Computed values

With r2SCAN+rVV10, we obtain for an F atom (bonded to C, and to Hf of the surface) of intact adsorbed hexafluorobutadiene on bare monoclinic-phase HfO2 (-111) substrate (adsorbed at a surface density of 0.76 × 10¹⁴ per cm²) (remark: at best metastable, as a reacted form is lower) a F-C bond distance of 1.46 Å, a r(F_ads–Hf_surf) of 2.40 Å and a height relative to the topmost heavy atom of the surface before adsorption of 0.9 Å.